Simulation summary

crystal & space group & case & theory & remark & result \\
\hline
low-density amorphous InGaZnO₄ (5.24 g/cm³) & - & O atom (bonded to 2 In and 2 Zn; 3.38 Å from the defect) at an O vacancy (charge 0; the missing O was bonded to 2 In and 1 Zn; nearest metals In at 1.8 Å, Zn at 2.1 Å, In at 2.5 Å, Ga at 3.1 Å and Ga at 3.6 Å) & r²SCAN & such values missed their lab check; a learned potential made the glass; the sign means little, as η is near 1 & ¹⁷O quadrupolar coupling constant C_Q 2.09 MHz; quadrupole asymmetry parameter η 0.99 \\
bixbyite In₂O₃ & Ia-3 & Hᵢ, charge +1, atom: O with 1 H at 0.99 Å, 4 In at 2.24 to 2.68 Å and 1 O at 2.60 Å, 1.0 Å from the defect & PBEsol ΔSCF on r2SCAN geometries & such values missed their lab check; r2SCAN's shift here is over 25% off that measured for like bonds & binding-energy shift of the O 1s photoemission peak from its position in the defect-free material 2.02 eV \\
a-Si₃N₄ surface bearing 4.3 NH₂ groups and 4.3 NH groups per nm² & - & ethanethiol adsorbed, supercell area 1.16 nm², p_gas = 10 Pa & transition-state theory on r2SCAN+rVV10 & not checked against measurements; one patch of a glass that a learned potential made; the slab has a lower form & log10 of the equilibrium fractional coverage of the molecular (non-dissociated) precursor state at 250 °C, ignoring its reactions -6.6 \\
diamond cubic Si & Fd-3m & vacancy of Si next to interstitial Cl, in its lowest form at each charge & HSE06 & - & lowest principal value of the force dipole tensor at defect charge q = +2, Fermi level at the top of the valence band (positive when it dilates the crystal) 4.2 eV; intermediate principal value of the elastic dipole tensor (positive = expansive) for charge state +2, Fermi level at the VBM 7.8 eV; largest elastic dipole eigenvalue at charge +2, Fermi energy at the valence-band maximum (positive if the lattice expands) 8.2 eV \\
alpha-quartz SiO2 & P3221 & Cu on Si's site, charge 0, spin 3/2, about C2 symmetry, nucleus: O with 1 Si at 1.63 Å and 1 Cu at 1.78 Å, 1.78 Å from the atom with the most spin, mean of 2 alike & HSE06 & - & Fermi contact hyperfine coupling a_iso of ¹⁷O -19.6 MHz; ¹⁷O dipolar hyperfine coupling T (A∥ = a_iso + 2T) -15.6 MHz; eQV_zz/h at the ¹⁷O nucleus -6.63 MHz; η 0.77; integrated spin magnetization in the atom's Voronoi volume 0.412 electrons; s-projected spin magnetization within the atom's PAW sphere 0.010 electrons \\
amorphous In-Ga-Zn oxide (In:Ga:Zn = 4:2:3) & - & In atom (with a share of the trapped electrons; neighbours O at 2.10, 2.25 and 2.25 Å; nearest metal Zn at 2.67 Å; 2.65 Å from the defect) at interstitial H (charge -1; as a hydroxyl; nearest metals Zn at 2.5 Å, In at 2.5 Å, In at 2.5 Å, In at 2.7 Å and Zn at 2.9 Å) & r2SCAN ΔSCF & not checked against measurements; a learned potential made the glass; it may ionize in a larger cell; metals trap two of the electrons, and in HSE06 such forms are almost never as stable as charge +1; without the cell's charged background, about 0.2 eV higher per unit of positive charge & In 3d chemical shift in binding energy, referenced to the average of all In sites in the defect-free film -0.49 eV \\
amorphous ternary oxide containing indium and zinc in a mole ratio of 5 to 1 & - & O atom (neighbours In at 2.18 Å (which has 5 O), In at 2.19 Å (6 O), In at 2.25 Å (5 O), In at 2.42 Å (6 O); 3.49 Å from the defect) at an O vacancy (charge +1; the missing O was bonded to 1 In and 2 Zn; nearest metals Zn at 1.8 Å, In at 2.0 Å, Zn at 2.3 Å, In at 3.1 Å and In at 3.6 Å) & LAK on r2SCAN geometries & a learned potential made the glass; it may ionize in a larger cell; this form is never the stable one in HSE06 & s-projected atomic spin population (PAW sphere) 0.004 electrons; np↑ − np↓ within the atomic PAW sphere 0.050 electrons \\
hydroxylated m-ZrO₂(-111) surface (4.5 bridging OH/nm²) & - & H2O adsorbed on a full inhibitor layer of bis(dimethylamino)dimethylsilane (bound by SiMe2(NMe2)2 + H* → SiC4H12N* + C2H7N; 2.3 per nm²), supercell area 1.33 nm², p_gas = 10 Pa & transition-state theory on ωB97M-V//r2SCAN+rVV10 & r2SCAN+rVV10 missed its lab check on layers' densities and losses & log10 of the equilibrium fractional coverage of the molecular (non-dissociated) precursor state at 250 °C, ignoring its reactions -2.6 \\
surface decomposition of CH₄* to CH₃* + H* on the Si termination of tetragonal-phase MoSi₂(112) & - & - & r2SCAN+rVV10//rev-vdW-DF2 & the same calculation in rev-vdW-DF2 missed its lab check & energy barrier for the surface reaction from the adsorbed initial state 1.42 eV; transition-state energy relative to the gas-phase reactant 1.27 eV \\
the reaction SiCl2I2* → SiClI2* + Cl* on Si-terminated C49-TiSi2(021) (axes a < c < b) & - & - & rev-vdW-DF2 & a lower path, on which other bonds change too, may exist & transition-state Cl–Si bond length for the bond being broken 2.29 Å; ν‡ (magnitude of the imaginary frequency, fixed slab) 68 1/cm; net QTAIM charge on the adsorbate in the transition state -0.36 e; zero-point energy correction to the forward activation energy -0.01 eV \\
gaseous ZnMe(hmds) & - & name: (bis(trimethylsilyl)amido)(methyl)zinc & binary-encounter-Bethe (BEB) theory on Hartree-Fock orbitals with an ωB97M-V threshold & not checked against measurements & total electron ionization cross section at 70 eV 30.8 Å²; total electron ionization cross section at 100 eV 30.0 Å²; total electron ionization cross section at 200 eV 23.8 Å²; total electron ionization cross section at 500 eV 14.1 Å²; total electron ionization cross section at 1000 eV 8.64 Å² \\
antipolar orthorhombic (Pbca) HfO2 with Si on 6.25% of the cation sites, with the dopants filling adjacent cation planes in turn, normal to the polar phase's c axis & - & stress-free, Hf30Si2O64 cell & r2SCAN+rVV10 & - & Bader charge of Si (average) 3.30 e; Bader charge of Hf (average) 2.73 e; Bader charge of O (average) -1.38 e \\
clean (110) surface of molybdenum in comparison with amorphous HfO₂ bearing 6.7 OH per square nanometer & - & initial uptake of tetrakis(dimethylamido)hafnium after the inhibitor (dimethylamino)trimethylsilane (100 Pa; a layer with a one-molecule gap in each cell wherever it stays), under 10 Pa of precursor & transition-state theory on r2SCAN+rVV10 (no better than guessing on published processes) & this method missed its lab check on sticking probabilities; first steps on ideal surfaces, not a film's selectivity; one patch of a glass that a learned potential made; this approach missed its lab check on selectivity; uptake on HfO2 is rough; uptake on Mo(110) may be too high & log10 uptake rate on Mo(110) minus log10 uptake rate on HfO₂ at 150 °C 0.0; log10 uptake rate on Mo(110) minus log10 uptake rate on HfO₂ at 250 °C 0.0 \\
W(110) with one top-layer W atom replaced by Cl & - & relaxed Cl position: off-site & rev-vdW-DF2 & this method missed its lab check on pure metals & energy to replace one tungsten atom with chlorine, referred to gaseous HCl less half a molecule of H₂ and to solid tungsten -0.59 eV; E_seg (vs. equivalent site 4.4 Å deep, negative when this site is preferred) -5.29 eV \\
gallium nitride (GaN) & P6₃mc & wurtzite-type, stretched along [2-1-13] with transverse and shear stresses relaxed to zero & RPBE & not checked against measurements & ε_eng at peak tensile stress 17.5 % \\
single Al adsorbate per surface cell on the (110) surface of CsCl-type RuAl & - & slab cell with in-plane area A = 101 Å^2 & r²SCAN & not checked against measurements & fraction of reflected electrons with conserved in-plane wavevector 0.75; fraction of electron reflection that is interband 0.32 \\
parallel bilayer InSe sliding from the AbbA BccB to the AbbA CaaC configuration & - & biaxially strained by +4%, stacking written from the bottom layer up, anion sites capitalized & LDA & not checked against measurements & 2D elastic stiffness c11 (single layer) 45.0 N/m; 2D elastic stiffness c12 (single layer) 8.9 N/m \\
bare anatase TiO2(101) & - & Cl atom (in Cl2Hf; bonded to Hf, and to Ti of the surface) of the adsorbed product of the step HfCl3* → HfCl2* + Cl* (earlier: HfCl4 dissociates at its bond to Cl), coverage 0.86 per nm² & r2SCAN+rVV10 & the product may have lower forms & internuclear distance of the chlorine-hafnium bond 2.48 Å; Cl(adsorbate)-Ti(surface) bond distance 2.53 Å; Δz above the uppermost heavy atom of the adsorbate-free surface 1.7 Å \\
adsorbed SiH₂OC(CH₃)(CHC(CH₃)(O)) on IrSi(011) (Si termination, lattice parameters b < a < c) & - & - & RPBE//rev-vdW-DF2 & the same calculation in rev-vdW-DF2 missed its lab check; some starts fell apart, so it may be short-lived & reaction energy of formation from gaseous CH₄, H₂O, SiH₄ and H₂ 4.29 eV \\
monoclinic HfO2 & P21/c & C on O's site, on the O site with 4 Hf neighbours at a mean 2.20 Å, net spin 1 μB at charge -1 and 0 μB at charge -2 & HSE06 & one charge is never the lowest (negative U) & (2-/-) CTL above the VBM 2.98 eV; (2-/-) CTL below the CBM 2.74 eV \\
solid Au(C9H18N2)(hmds) (C9H18N2 has SMILES CC(C)N1[C-]=[N+](C(C)C)CC1) & - & molecular crystal, space group C2/c, 2 formula units per primitive cell & rev-vdW-DF2 & - & mean bond length ⟨d(Au–C)⟩ 1.995 Å; mean bond length ⟨d(Au–N)⟩ 2.044 Å; closest approach of hydrogen atoms in different molecules 2.23 Å; nearest C–H distance between neighboring molecules 2.95 Å; nearest N–H distance between neighboring molecules 2.84 Å; nearest Au–C distance between neighboring molecules 3.89 Å \\
the reaction CH3CHCHCH2* → CH2CHCHCH2* + H* on Rh(211) & - & - & RPBE//rev-vdW-DF2 & not checked against measurements & ΔE_rxn (species adsorbed separately) -0.22 eV \\
otherwise H-terminated 4H-SiC(0001) with bilayer steps & - & reaction SiH2(g) + CH3* → CH2(SiH3)* (insertion in a surface bond) at a surface C atom at a step's edge, co-adsorbed H on an adjacent C, slab supercell with 2.62 nm² surface area per side & transition-state theory on ωB97M-V//r2SCAN+rVV10 & not checked against measurements; a structure isn't fully relaxed & log10 of the number of barrier crossings per second per free site from the gas at 1 Torr, 1100 °C -0.4; log10 of the number of barrier crossings per second per free site from the gas at 1 Torr, 1350 °C 0.2; log10 of the number of barrier crossings per second per free site from the gas at 1 Torr, 1600 °C 0.6 \\
the gas-phase dissociation HfFCl3⁺ → HfFCl2 + Cl⁺ & - & - & ωB97M-V//ωB97X-D3(BJ) & not checked against measurements & energy change on dissociation at 0 K 6.75 eV \\